DFT results

[DFT-HSE06] Ag8Se3Te (space group P1, #1) (remark: doubtful: it includes the strain energy of another functional's geometry): energy of mixing from Ag2Te and Ag2Se in the P212121 structure = 3.191 meV/atom